First-principles data

UNi2P2 [I4/mmm], (100) surface, 5.6 Å film by CHGNet 0.3.0 (machine-learned potential) -> surface energy 1.27 J/m²
Li₄NpO₅ [I4/m, #87], neutral H interstitial, 30 atoms per supercell, pure elements as reference by MACE-MPA-0 (machine-learned potential) -> defect formation energy 0.17 eV
A15 V3Au [Pm-3n], Ti substituting for Au, 1 in 8 by HISS -> density of states within about 0.4 eV of the Fermi level 0.535 states/eV per atom
Co₃AuSn₂ [P3̄m1, #164] by DFT-r2SCAN -> energy of formation 0.21 eV per atom
SrLaSi₄ [I4̄m2, #119], (100)-oriented surface, d_slab = 6.6 Å by DFT-r2SCAN -> work function 3.42 eV
Co₃Ni₄Cu [P2/m, #10], neutral Ni-on-Co antisite (site 1 of 2), 32 atoms per supercell, pure elements as reference by DFT-PBEsol -> defect formation energy -0.12 eV
Zr₆RhAs₂ [P31m, #157], neutral Zr-site vacancy (13-fold site), 27 atoms per supercell, pure elements as reference by r2SCAN+D3(BJ)-ATM -> defect formation energy 3.07 eV
orthorhombic strontium stannate [Pnma, #62], Rb on the Sr site, 1/8 substitution by DFT-r2SCAN (remark: doubtful) -> net spin moment of the cell 0.227 μB, largest spin moment on one atom 0.019 μB
Mg₃SSe₂ [Cc, #9], (010)-oriented surface, d_slab = 12.4 Å by DFT (LDA) -> ionization potential 6.37 eV
Mn4AuC2As [P-6m2] by DFT-PBEsol -> transverse speed of sound in a polycrystal 3.043 km/s, elastic Debye temperature 453.1 K
FrTl₂Cl₃ [I4/mmm, #139], neutral Tl-on-Fr antisite, 30-atom supercell by DFT-r2SCAN -> mean outward shift of the defect site's first shell of neighbours -0.192 Å, largest shift of a host atom 0.245 Å
Mo₃B₄ [Immm, #71] by DFT-r2SCAN -> energy of formation -0.43 eV per atom
Ru₂Co₃Ni₂ [R3m, #160] by DFT-PBEsol -> calculated band gap 0.00 eV
Zr₃Au₂In [P4/mmm, #123], (101)-oriented surface, d_slab = 12.0 Å by v2-sregTM -> calculated band gap 0.00 eV
Tm, (001) film, about 8 Å thick, with Y for the outermost Tm by PBEsol+U -> calculated band gap 0.00 eV
Cr3Si-type V₃Pt, Cd on the Pt site, 1/8 substitution by r2SCAN+SOC (remark: doubtful: it includes the strain energy of another functional's geometry) -> substitution energy 3.12 eV